At the SCC-DFTB (tight binding) level, face-centered cubic silver(110) surface (11.7 Å film) shows an electronic DOS in a window of about ±0.2 eV centered on the Fermi energy of 0.379 states/eV per atom.

According to DFT-r2SCAN, rock-salt cadmium selenide(110) surface (6.0 Å film) has an electronic DOS in a window of about ±0.2 eV centered on the Fermi energy of 0.268 states/eV per atom.

According to DFT-PBEsol, the (0001) surface of ReFe3 in P63/mmc (8.1 Å film) has an electronic DOS in a window of about ±0.2 eV centered on the Fermi energy of 1.179 states/eV per atom, a spin polarisation near the Fermi level of -1.20 % and a largest single-site spin moment (m_max) of 1.710 Bohr magnetons.

At the revPBE+U level, CrTiO4 in Cmmm shows an electronic DOS in a window of about ±0.2 eV centered on the Fermi energy of 0.174 states/eV per atom, a spin polarisation near the Fermi level of 99.90 % and a largest single-site spin moment (m_max) of 2.570 Bohr magnetons.

According to DFT-PBEsol, RuTaN(100) surface in P4/nmm (7.6 Å film) has an electronic DOS in a window of about ±0.2 eV centered on the Fermi energy of 0.504 states/eV per atom.

According to DFT-PBE, the (110) surface of WMoSi4 in Cmme (7.9 Å film) has an electronic DOS in a window of about ±0.2 eV centered on the Fermi energy of 0.438 states/eV per atom.

According to WC, a (110) surface slab of In2Au (about 9 Å thick) has an electronic DOS in a window of about ±0.2 eV centered on the Fermi energy of 0.377 states/eV per atom.

According to DFT-PBE, fluorite-type titanium hydride(111) surface (12.8 Å film) has an electronic DOS in a window of about ±0.2 eV centered on the Fermi energy of 0.718 states/eV per atom.

According to DFT-PBEsol, PtZrGe2(100) surface in Pmn21 (6.1 Å film) has an electronic DOS in a window of about ±0.2 eV centered on the Fermi energy of 0.473 states/eV per atom.

According to DFT-PBEsol, CaF2-type cobalt disilicide(111) surface (6.1 Å film) has an electronic DOS in a window of about ±0.2 eV centered on the Fermi energy of 0.549 states/eV per atom.

According to DFT-PBE, Al2CuNiPt(11-20) surface in P3m1 (4.1 Å film) has an electronic DOS in a window of about ±0.2 eV centered on the Fermi energy of 0.495 states/eV per atom.

At the DFT-PBE level, the (100) surface of Ti2CoNiSi2 in Pmn21 (7.3 Å film) shows an electronic DOS in a window of about ±0.2 eV centered on the Fermi energy of 1.091 states/eV per atom.

At the LDA (VWN) level, the (100) surface of Au3In in Pmmn (9.4 Å film) shows an electronic DOS in a window of about ±0.2 eV centered on the Fermi energy of 0.416 states/eV per atom.

At the DFT-PBEsol level, PdFe2Ru(110) surface in P4/mmm (4.2 Å film) (remark: not the ground state) shows an electronic DOS in a window of about ±0.2 eV centered on the Fermi energy of 1.527 states/eV per atom, a spin polarisation near the Fermi level of 0.86 % and a largest single-site spin moment (m_max) of 3.048 Bohr magnetons.

According to DFT-r2SCAN, delta′-niobium nitride(11-20) surface in P63/mmc (8.9 Å film) has an electronic DOS in a window of about ±0.2 eV centered on the Fermi energy of 0.311 states/eV per atom.

At the DFT-PBEsol level, a (100) surface slab of Ni2Co2Fe (about 11 Å thick (on the ordered crystal's own axes), with Mn for the outermost Co) shows an electronic DOS in a window of about ±0.2 eV centered on the Fermi energy of 1.037 states/eV per atom, a spin polarisation near the Fermi level of -62.42 % and a largest single-site spin moment (m_max) of 3.460 Bohr magnetons.

According to DFT-PBEsol, the (11-20) surface of FeCoPt in P3m1 (6.6 Å film) has an electronic DOS in a window of about ±0.2 eV centered on the Fermi energy of 1.097 states/eV per atom, a spin polarisation near the Fermi level of -56.16 % and a largest single-site spin moment (m_max) of 2.981 Bohr magnetons.

At the DFT-PBE level, TiHfSi2 in P21/m shows an electronic DOS in a window of about ±0.2 eV centered on the Fermi energy of 0.289 states/eV per atom.

At the DFT (LDA) level, IrRuO4(010) surface in Cmmm (9.5 Å film) shows an electronic DOS in a window of about ±0.2 eV centered on the Fermi energy of 0.562 states/eV per atom.

According to rSCAN, a 2D sheet of VHfSe4 in C2/m (1 layer) has an electronic DOS in a window of about ±0.2 eV centered on the Fermi energy of 0.288 states/eV per atom, a spin polarisation near the Fermi level of 66.64 % and a largest single-site spin moment (m_max) of 1.389 Bohr magnetons.

According to DFT (LDA), MoHfN2(11-20) surface in P-6m2 (8.9 Å film) has an electronic DOS in a window of about ±0.2 eV centered on the Fermi energy of 0.450 states/eV per atom.

At the DFT-PBEsol level, hcp cobalt(0001) surface (5.9 Å film) shows an electronic DOS in a window of about ±0.2 eV centered on the Fermi energy of 1.172 states/eV per atom, a spin polarisation near the Fermi level of -74.34 % and a largest single-site spin moment (m_max) of 1.737 Bohr magnetons.

According to DFT-r2SCAN, Cu2ScN2I(11-20) surface in P-6m2 (8.1 Å film) has an electronic DOS in a window of about ±0.2 eV centered on the Fermi energy of 0.718 states/eV per atom.

At the DFT (LDA) level, SrCa3(111) surface in Pm-3m (12.9 Å film) (remark: doubtful) shows an electronic DOS in a window of about ±0.2 eV centered on the Fermi energy of 1.261 states/eV per atom.

At the PBEsol+U level, a (100) surface slab of NbTiO4 (about 10 Å thick ({110} on the underlying tetragonal axes)) shows an electronic DOS in a window of about ±0.2 eV centered on the Fermi energy of 0.314 states/eV per atom.

According to DFT-PBE, the (0001) surface of In in R-3m (14.2 Å film) has an electronic DOS in a window of about ±0.2 eV centered on the Fermi energy of 0.498 states/eV per atom.

According to DFT-r2SCAN, TiWO4(100) surface in Pmn21 (4.3 Å film) has an electronic DOS in a window of about ±0.2 eV centered on the Fermi energy of 0.333 states/eV per atom.

According to DFT-r2SCAN, a (110) surface slab of FeCo (about 10 Å thick, with Al for the outermost Fe) has an electronic DOS in a window of about ±0.2 eV centered on the Fermi energy of 0.251 states/eV per atom, a spin polarisation near the Fermi level of 21.38 % and a largest single-site spin moment (m_max) of 3.022 Bohr magnetons.

According to DFT-PBE, W2Si3Ge(010) surface in Amm2 (6.9 Å film) (remark: doubtful) has an electronic DOS in a window of about ±0.2 eV centered on the Fermi energy of 0.633 states/eV per atom.

According to DFT-r2SCAN, PtTiGe2(100) surface in Pmn21 (5.5 Å film) has an electronic DOS in a window of about ±0.2 eV centered on the Fermi energy of 0.546 states/eV per atom.

At the DFT-PBEsol level, Fe3Ge2(11-20) surface in P-6m2 (7.9 Å film) shows an electronic DOS in a window of about ±0.2 eV centered on the Fermi energy of 0.951 states/eV per atom, a spin polarisation near the Fermi level of -30.39 % and a largest single-site spin moment (m_max) of 2.123 Bohr magnetons.

According to DFT-PBE, PdBa2O3(100) surface in Immm (5.8 Å film) has an electronic DOS in a window of about ±0.2 eV centered on the Fermi energy of 0.522 states/eV per atom.